At the r²SCAN level, the (10-14) surface of LaZnSn (space group P63/mmc) shows a surface energy of 0.92 J/m2.